Simulation summary

- reaction Ta(CH3NCH2)(N(CH3)2)4* → Ta(N(CH3)2)4* + CH3NCH2* on N-terminated ε-TaN(10-11): RPBE//rev-vdW-DF2 (remark: this method puts whole depositions too far uphill) energy change of the surface reaction, each species adsorbed on its own -2.38 eV
- hydroxylated monoclinic HfO2 (001) with a bridging OH density of 7.6 nm⁻², reaction O-H* + O-BCl2* → (O)2BCl* + HCl (later ligand exchange; following O-H* + BCl3 → O-BCl2* + HCl; the grafted B is bonded to two O of the surface), 1.06 nm² supercell: rev-vdW-DF2//r2SCAN+rVV10 (remark: not checked against measurements; the initial surface has a lower form) energy of the separated products relative to the initial state 1.18 eV, reaction energy to the separated products, at the best site found 0.58 eV
- surface step H2* + Br* → HBr* + H* on an Mo(321) slab carrying 7.2 preadsorbed Br atoms per nm², surface cell area 1.11 nm²: optB88-vdW//rev-vdW-DF2 (remark: not checked against measurements) energy change of the surface reaction, each species adsorbed on its own 0.82 eV
- the reaction CH3CHCHC* → CH3CCHC* + H* on Al/Cu-terminated θ-CuAl2(101): r2SCAN+rVV10//rev-vdW-DF2 (remark: not checked against measurements) energy change of the surface reaction, each species adsorbed on its own -0.03 eV